First-principles data

Calculations on C₇H₄Br₂O [P2₁/m, no. 11] (-1.5% (010) biaxial strain) with LDA yield a theoretical band gap of 1.92 eV.

Calculations on CoNi₃Se₄ [P4̄3m, no. 215] with PBEsol yield a theoretical band gap of 0.00 eV.

With HSE06, we obtain for In₆GaAs₇ [R3, no. 146] a theoretical band gap of 0.50 eV.

With r2SCAN, we obtain for Li₉BiSb₂ [Immm, no. 71] (+1.5% (001) biaxial strain) a theoretical band gap of 0.90 eV.